Calculated properties

Q: What does PBEsol + Boltzmann transport with a constant mean free path give for cubic Cu2HfIn (#225) (structure optimized with r2SCAN) (remark: the same calculation in r2SCAN missed its lab check)?
A: The apparent carrier concentration from the magnitude of the mean Hall coefficient at 295 K is 2.40 ×10²² cm⁻³ and the Hall mobility μ_H at 295 K per nanometer of mean free path is 2.09 cm²/(V s).

Q: What does B3LYP-D4/C-PCM give for the fourth transition state in the aqueous cleavage of the Si-O bond of SiF3-OSi(OH)F2 (a cluster model of SiO2) by HF (3 further explicit waters, etchant at 1 mol/L, associative path; at this point: Si-O breaks and H transfer)?
A: The Si(central)–O(leaving) bond length is 2.586 angstrom and the magnitude of the imaginary wavenumber is 216 cm⁻¹.

Task: estimate the HSE06 on r2SCAN geometries result for an In atom (bonded to 5 O at 2.05 to 2.28 Å) in non-crystalline In2O3 (pristine structure from quench run 2) (remark: such values missed their lab check, which had only other elements; a learned potential made the glass).
Answer: C_Q(¹¹⁵In) -154 MHz

Q: What does r2SCAN+rVV10 give for tetrakis(tert-butoxo)hafnium adsorbed on a full inhibitor layer of bis(dimethylamino)dimethylsilane (bound by SiMe2(NMe2)2 + H* → SiC4H12N* + C2H7N; 2.1 per nm²), less one molecule per cell, on a-SiO2 with a surface OH coverage of 4.1 per nm² (1.45 nm² surface unit cell) (remark: crowded by its periodic images; one patch of a glass that a learned potential made; the reference layer relaxed to a lower form; the slab has a lower form)?
A: The shortest Hf–H distance between the molecule and an inhibitor (Hf in the molecule, H in the inhibitor) is 3.21 angstrom, the z(Hf, precursor) − z(top heavy atom, undisturbed layer) is 1.1 angstrom and the Bader charge of the adsorbate is 0.02 e.